Task: estimate the LDA result for a 2D slab of HfSSe (bilayer, one layer rotated by 180°, Se directly above S).
Answer: interlayer binding energy of the bilayer 0.102 J/m2

Q: What does PET-MAD-S 1.6+D3(BJ) (machine-learned potential) give for a 2D slab of boron monoselenide (2L, θ = 180°, Se atop Se)?
A: The interlayer binding energy of the bilayer is 0.214 J/m2.

Task: estimate the r2SCAN+D3(BJ) result for a sheet of GeP (two layers, parallel, P over P).
Answer: interlayer binding energy of the bilayer 0.173 J/m2

Q: What does r2SCAN+D4 give for a sheet of Po2Bi2S (two layers, parallel, Po over S)?
A: The interlayer binding energy of the bilayer is 0.282 J/m2.